compound; case; functional; remark; result
reaction Al(iPr-amd)Cl2* → AlCl2* + iPr-amd* on Al/Cu-terminated η2-CuAl(001) (axes b < c < a); iPr-amd: N,N'-diisopropylacetamidinate; RPBE//rev-vdW-DF2; this method puts whole depositions too far uphill; ΔE_rxn (species adsorbed separately) -0.19 eV
loss of one F atom from adsorbed SiFI3 to the surface, forming SiI3* and F*, on Si-terminated Mo5Si3(110); -; rev-vdW-DF2; not checked against measurements; ΔE_rxn (species adsorbed separately) -1.17 eV
reaction CO* → C* + O* on Si/Ti-terminated C54-TiSi2(131) (axes a < b < c); -; rev-vdW-DF2; "not checked against measurements; the surface itself rearranges"; ΔE_rxn (species adsorbed separately) -1.03 eV
otherwise clean GaAs(110); reaction CH3* + H* → CH4(g) (recombinative desorption) at two bonded surface atoms (Al-CH3 and As-H), 1.35 nm² cell; ωB97M-V//r2SCAN+rVV10; not checked against measurements; "overall reaction energy, products separated 0.19 eV; energy change of reaction up to the adsorbed products -0.06 eV; desorption energy E_des (gaseous product) 0.25 eV"
the reaction N2H4* → 2 NH2* on Ir(211) precovered with 1.8 CH2CHCH2 per nm²; 1.09 nm² cell; RPBE//rev-vdW-DF2; not checked against measurements; ΔE_rxn (species adsorbed separately) -2.62 eV
reaction Ni(CO)* → Ni* + CO* on Si-terminated NiSi2(111) precovered with 15.6 Ni per nm²; 1.15 nm² cell; r2SCAN+rVV10//rev-vdW-DF2; this method puts whole depositions too far uphill; ΔE_rxn (species adsorbed separately) 0.28 eV
bare (001)-oriented monoclinic ZrO2 surface; "etch step *OH + *OH → *O + H2O(g) (H2O forming from OH and a neighbouring OH; once the site has reacted with 2 HCl), 1.07 nm² cell"; RPBE//r2SCAN+rVV10; "not checked against measurements; the initial surface may have a lower form; the product is barely a minimum; the surface is metastable, as it has a lower form"; reaction energy, products adsorbed (before desorption) 1.07 eV
unpassivated W(110) surface; reaction Ta(NMe2)5 → Ta(NMe2)4* + NMe2* (dissociative adsorption), 1.13 nm² cell; RPBE//r2SCAN+rVV10; not checked against measurements; E_rxn at the most stable site found (product vs. separated reactants) -0.38 eV
CH3CH2OH(a) → CH3CH2O(a) + H(a) on the Ru(0001) surface with a preadsorbed chlorine density of 5.9 atoms/nm²; 1.02 nm² cell; optB88-vdW//rev-vdW-DF2; not checked against measurements; ΔE_rxn (species adsorbed separately) 0.08 eV
CH2CC* → CHCC* + H* on Hf/N-terminated HfN(100); -; rev-vdW-DF2; not checked against measurements; ΔE_rxn (species adsorbed separately) 0.40 eV
breakdown of SiH3SiH2 already adsorbed on Si/Ti-terminated Ti5Si3(0001) into SiH3* and SiH2*; -; optB88-vdW//rev-vdW-DF2; "not checked against measurements; the program warned about an electronic state"; ΔE_rxn (species adsorbed separately) -0.92 eV
H-elimination step cyclo[CH2CH2CHCHCH2CHCHCH]* → cyclo[CCHCH2CH2CHCHCH2CH]* + H* on an Pt(111) slab; -; optB88-vdW//rev-vdW-DF2; not checked against measurements; ΔE_rxn (species adsorbed separately) 0.18 eV
CCHCHCHCC* decomposition to CCHCHCHC* + C* on Si-terminated TiSi (210) (axes ordered b < c < a); -; optB88-vdW//rev-vdW-DF2; "not checked against measurements; the surface itself rearranges"; ΔE_rxn (species adsorbed separately) 0.62 eV
otherwise clean Ge0.875Sn0.125(001)-(2×1) coherently strained to Ge (−1.9% strain); reaction Cl* + H* → HCl(g) (recombinative desorption) at neighbouring atoms of two dimers in one row (Ge-Cl and Ge-H), 2.56 nm² cell; RPBE//r2SCAN+rVV10; "not checked against measurements; a state with two lone dangling bonds may have a lower, spin-polarized form; one random arrangement of the alloy"; "overall reaction energy, products separated 1.16 eV; energy change of reaction up to the adsorbed products 1.21 eV; desorption energy E_des (gaseous product) -0.05 eV"
the reaction Si2H6* → SiH3SiH2* + H* on Si-terminated tetragonal WSi2(112) precovered with 9.6 Si per nm²; 1.24 nm² cell; RPBE//rev-vdW-DF2; "not checked against measurements; the surface itself rearranges"; ΔE_rxn (species adsorbed separately) -0.90 eV
CH2CHCH2* → CH2CHCH* + H* over Ni-terminated δ-Ni2Si(100) (axes b < a < c) in the presence of 11.5 Si per nm²; 1.05 nm² cell; optB88-vdW//rev-vdW-DF2; "not checked against measurements; the surface itself rearranges; the layer rearranges into a higher form than its reference, and a lower one may exist"; ΔE_rxn (species adsorbed separately) 0.21 eV